{"formula": "PbInTlCaI₆", "sg": "#146", "xc": "PET-OMat-S (machine-learned potential)", "lowest optical phonon at the zone centre (negative if imaginary) [cm⁻¹]": 25.64}
{"formula": "Zr2CrMnCo2", "sg": "Cmcm", "xc": "PBEsol", "remark": "doubtful", "volume [Å³/atom]": 13.8}
{"formula": "Co₁₃Ti₃", "sg": "#187", "case": "at 16 GPa", "xc": "r2SCAN", "remark": "doubtful", "lattice constant a [Å]": 4.922, "lattice constant c [Å]": 8.120, "density [g/cm³]": 8.866, "mean distance to the nearest neighbour [Å]": 2.399, "shortest distance from Ti to its first shell of neighbours [Å]": 2.403, "longest distance from Ti to its first shell of neighbours [Å]": 2.607}
{"formula": "CoSc₅", "sg": "#12", "case": "+0.5% biaxial strain in the (001) plane", "xc": "PBEsol", "volume [Å³/atom]": 20.7}
{"formula": "In₅GaAs₃Sb₃", "sg": "#25", "case": "+3.6% uniaxial strain along [100]", "xc": "PBEsol", "energy relative to the unstrained cell [meV/atom]": 7.264, "uniaxial stress, positive in tension [GPa]": 2.098}
{"formula": "BaCaAl4O8", "sg": "Pm", "case": "-2.25% biaxial strain in the (100) plane, other dimensions held", "xc": "HSE06", "computed band gap [eV]": 6.15}
{"formula": "ordered TiCoSi₀.₅Ge₀.₅", "sg": "#26", "case": "Pmc21 order with 25% unlike pairs", "xc": "r²SCAN+rVV10", "computed band gap [eV]": 0.00}
{"formula": "Sc₄AsTe₃", "sg": "#65", "xc": "OFR2", "density of states within about 0.2 eV of the Fermi level [states/eV per atom]": 0.583}
{"formula": "Al₂Ga₂B₃N₇", "sg": "#44", "xc": "PBEsol", "mean electron effective mass [m_e]": 0.61}
{"formula": "LiNbCoAl", "sg": "F-43m", "case": "-2.4% uniaxial strain along [110], other dimensions held", "xc": "HSE06+BSE", "median energy of the optical transitions [eV]": 2.644}
{"formula": "Au₇Nb", "sg": "#225", "xc": "HSE06", "computed band gap [eV]": 0.00}
{"formula": "Rh₂SrSi₂", "sg": "#139", "xc": "r2SCAN", "elastic Debye temperature [K]": 417.2}